With PBEsol ΔSCF on r2SCAN+rVV10 geometries, we obtain for a surface Hf atom (bonded to 6 O, and to N of the adsorbate; 1.0 Å below the adsorbate-free surface's top heavy atom; one of 2 alike) beside intact adsorbed SiH(NMe2)3 on pristine monoclinic HfO₂(1̄11) (adsorbate coverage of 0.76 per nm²) (remark: its lab check passed, but had no case like this; less sure for a transition metal in a compound) a Hf 4f7/2 binding energy shift relative to the substrate peak of 0.02 eV.